Computed values

crystal, symmetry, case, functional, remark, result
a vacancy of Ga at the 180° domain wall on (21-30) in wurtzite GaN, -, "an IDB* with a kink every 2½ cells, whose step moves those kinks, charge -3, one defect per 87 Å² of wall", PBEsol on r²SCAN+rVV10 geometries, "not checked against measurements; uncorrected for its images' field, which can attract the wall", "domain-wall step barrier through the defect, easier direction 0.357 eV; energy barrier for the DW to step through the point defect, hard direction of motion 0.360 eV; maximum cumulative energy rise as the domain wall passes the defect, easier direction 1.678 eV; overall energy barrier for the domain wall to pass the defect, harder direction 1.858 eV"
4H-carborundum, -, "carbon-site vacancy adjacent to a phosphorus substitutional on carbon, 4H polytype, charge +2, spin 1/2, on the quasi-cubic site of C and the quasi-cubic site of C, about C1 symmetry, nucleus: Si with 2 C at 1.87 Å, 1 P at 2.21 Å and 1 Si at 2.63 Å, 3.23 Å from the atom with the most spin", HSE06 hybrid DFT, the isotropic part lacks core polarization, smallest-magnitude principal value of the ²⁹Si hyperfine tensor -143 MHz; intermediate-magnitude principal value of the ²⁹Si hyperfine tensor -143 MHz; ²⁹Si A-tensor eigenvalue of greatest magnitude -188 MHz
pristine (0001) facet of Ru, -, "ordered monolayer of the thiol C12H26S (R-SH → RS* + ½ H2, R = dodecyl), coverage 5.29 molecules nm⁻², 1 per surface cell", rev-vdW-DF2, this kind of calculation missed its lab check, "d_SAM (top uncoated-surface atom to top adsorbate atom, excl. H) 17.4 Å"
α-Ga2O3, R-3c, interstitial Cu, r2SCAN meta-GGA, the spin is unsure; a lower state may be missing, "number of unpaired electrons per defect of charge +3 2; number of unpaired electrons per defect of charge +2 1; number of unpaired electrons per defect of charge +1 0.0; on-site magnetic moment of Cu in the +3 charge state, integrated over the PAW sphere 0.90 μB; on-site magnetic moment of Cu in the +2 charge state, integrated over the PAW sphere 0.61 μB"
SiHCl2* → SiHCl* + Cl* on Cu(111), -, -, rev-vdW-DF2, not checked against measurements, reaction energy for separately adsorbed reactants and products 0.02 eV
first transition state in the aqueous cleavage of the Ge-Cl bond of Ge(OH)3-Cl by HF with H3O⁺, -, "3 further explicit waters, etchant at 1 mol/L, its parts already together, associative path; at this point: Ge-F forms and H transfer", B3LYP-D4/C-PCM, -, germanium–chlorine separation along the bond to the leaving group 2.173 Å; imaginary-mode frequency νi (magnitude) 141 1/cm; forming Ge–F bond distance 2.422 Å; entering group–reaction centre–leaving group angle 179 °
freestanding anatase (I41/amd) TiO2 (101) slab with 4 cation layers, -, "2×1 cell, with 2 × (O replaced by 2 F) on each face per 39 Å² cell", one-shot HSE06 on r²SCAN+rVV10 orbitals and geometries, not checked against measurements; one-shot gaps come out too wide in this compound; the k-mesh can miss a band edge, bulk-referenced electron affinity (average of the two surfaces) 6.18 eV
AuGa, "Pnma, #62", "r2SCAN-relaxed structure, b < a < c", r²SCAN + Boltzmann transport with a constant mean free path, "this method missed its lab check; the bands' parts of the mean Hall coefficient nearly cancel, so unequal scattering could change even its sign; so anisotropic that a polycrystal's value can lie far from the mean", Hall carrier density at 295 K from the absolute value of the average Hall coefficient 31.7 ×10²² cm⁻³; Hall-effect mobility at 295 K per nm of carrier mean free path 0.149 cm²/(V s)